Computed values

At the GLLB-SC level, Ga$_3$P$_2$As (No. 9) (under biaxial strain of -2% in the (001) plane) (remark: doubtful) shows an average electron effective mass of 0.26 m0.
At the DFT (LDA) level, Mo$_2$SSe$_2$Te (No. 156) ((0001) plane strained biaxially by +1.5%, remaining dimensions unchanged) shows an average electron effective mass of 0.65 m0.
At the mBJ level, Mg$_2$TiSiO$_6$ (No. 146) (under biaxial strain of -1.6% in the (10-10) plane) (remark: doubtful) shows an average electron effective mass of 3.66 m0.
According to optB86b-vdW, an ultrathin sheet of chromium oxybromide has an average electron effective mass of 0.92 m0.
According to mBJ, CsH$_2$SbO$_4$ (No. 4) (under biaxial strain of -0.75% in the (001) plane) has an average electron effective mass of 1.02 m0.
At the DFT-PBE level, Ga$_3$ScAl$_2$N$_6$ (No. 157) (under biaxial strain of +1% in the (0001) plane) shows an average electron effective mass of 0.23 m0.
According to optB86b-vdW, Sr$_2$ZrSnO$_6$ (No. 53) has an average electron effective mass of 0.40 m0.
According to optB88-vdW, CuH$_2$N (No. 82) (2 GPa) has an average electron effective mass of 1.55 m0.